crystal; space group; case; method; calculated band gap E_g [eV]; experimental value
zinc-blende CdS; -; -; LDA; 0.95; band gap 2.42 eV (sphalerite, 298 K)
Ni3Al2Sb2; Cm; +3.6% shear strain between [001] and [010]; r2SCAN; 0.00; -
Sb2Te3; -; two-dimensional structure; HSE06; 1.05; -
wurtzite GaN; P63mc; +3% biaxial strain in the (11-20) plane; GW (G₀W₀@PBE); 2.08; unstrained GaN (P63mc): band gap 3.39 eV (bulk)
Cs6AuCuO2; P-6m2; -; HSEsol; 2.37; -
KInTe2; I4/mcm; (110)-plane biaxial strain: +3%; HSE06@PBE; 1.67; -
TiVGe2Si2; C2; +1.2% shear strain between [010] and [100]; LDA; 0.00; -
In7N2P3As2; Cm; (010)-plane biaxial strain: -1%; PBEsol; 0.00; -